Computed values

When BiMoS3 (space group Pma2) is calculated with r²SCAN+rVV10, the magnetization M is 0.00 Bohr magnetons per atom.

We ran r²SCAN+rVV10 on ZnFeSe2 (space group No. 2) and found that its magnetization M is 0.00 Bohr magnetons per atom.

We ran r²SCAN on WRe2CN (space group R3m) and found that its magnetization M is 0.00 Bohr magnetons per atom.

When KAuO2 (space group No. 64) is calculated with r²SCAN, the magnetization M is 0.00 Bohr magnetons per atom.

We ran r²SCAN on WMo2N3 (space group No. 162) and found that its magnetization M is 0.00 Bohr magnetons per atom.

We ran r²SCAN+rVV10 on InSi2Sb (space group No. 9) and found that its magnetization M is 0.00 Bohr magnetons per atom.

We ran r²SCAN on MnFe2CoPt4 (space group P4/mmm) and found that its magnetization M is 0.69 Bohr magnetons per atom.

When NbMnB (space group No. 189) is calculated with r²SCAN, the magnetization M is 0.00 Bohr magnetons per atom.